TiCs₂Cl₆ (space group Fm3̄m, No. 225), electron transport | r²SCAN + spin-orbit coupling | Seebeck coefficient at 600 K (doping 1e+18 per cm³) -803 μV/K | Seebeck coefficient at 600 K (doping 1e+19 per cm³) -605 μV/K | Seebeck coefficient at 600 K (doping 1e+20 per cm³) -406 μV/K | Seebeck coefficient at 600 K (doping 1e+21 per cm³) -209 μV/K
MoNbSr₂O₆ (space group C2/m, No. 12) | r²SCAN+U and HSE06 | static dielectric constant 22.5
Nb₃O₇F (space group Cm, No. 8) | r2SCAN | highest polar longitudinal frequency 990 cm-1
orthorhombic Ti₂La₂O₇ (space group Cmc2₁, No. 36), electron transport | HSE06 + spin-orbit coupling | highest power factor over relaxation time (with a coefficient of at least 100 microvolt per K, 300 K) 5.2 ×10¹⁰ W/(m K² s)